MnWC2 in P63/mmc; DFT-LDA; lowest optical phonon at the zone centre (negative if imaginary): 123.6 cm⁻¹